Simulation summary

Formula; Symmetry; Theory; Result
Gd2PbI2; P-3m1; r2SCAN+rVV10; "average atomic basin volume of lead from Bader analysis 42.8 Å³; average atomic basin volume of gadolinium from Bader analysis 19.8 Å³; average atomic basin volume of iodine from Bader analysis 49.2 Å³"
Mo2Sc3Si3; P63/mcm; r2SCAN; "average atomic basin volume of scandium from Bader analysis 11.9 Å³; average atomic basin volume of molybdenum from Bader analysis 16.7 Å³; average atomic basin volume of silicon from Bader analysis 21.3 Å³"
tetragonal cesium tin iodide; -; r2SCAN+rVV10; bulk elastic modulus 19 GPa
MgCaAsI; R-3m; r2SCAN+rVV10; "abs(C_Q) for Mg 0.795 MHz; highest pure quadrupole resonance frequency of magnesium 0.239 MHz; V_zz(As) -0.101 ×10²¹ V/m²; EFG asymmetry parameter η at the As site 0.00; abs(C_Q) for As 0.756 MHz; highest pure quadrupole resonance frequency of arsenic 0.378 MHz"
Re2FeBa4O12; C2/m; r2SCAN+U; "distance to the convex hull 0.0 meV per atom; volumetric mass density 7.36 g/cm^3; formation energy E_f calculated with spin–orbit coupling (SOC) -2.591 eV atom⁻¹"
Tl3PdRh2Y2Gd; Amm2; r2SCAN; "V_zz(Gd) 4.68 ×10²¹ V/m²; EFG asymmetry parameter η at the Gd site 0.64; abs(C_Q) for Gd 144 MHz; highest pure quadrupole resonance frequency of gadolinium 76.5 MHz; V_zz(Y) 3.29 ×10²¹ V/m²; EFG asymmetry parameter η at the Y site 0.14"
Ba2Sr8Ir; C2/m; r2SCAN; "mean net atomic charge of Ba from Bader analysis 0.69 e; mean net atomic charge of Sr from Bader analysis 0.18 e; mean net atomic charge of Ir from Bader analysis -2.80 e"
Al4Au2Sc3; C2/m; r2SCAN; "Sc 3d PDOS per atom integrated over occupied states 1.9; scandium 3d band centre (filled states only, Fermi level at zero) -1.98 eV; Au 5d PDOS per atom integrated over occupied states 9.5; gold 5d band centre (filled states only, Fermi level at zero) -5.49 eV; Al 3p PDOS per atom integrated over occupied states 2.5; aluminum 3p band centre (filled states only, Fermi level at zero) -3.04 eV"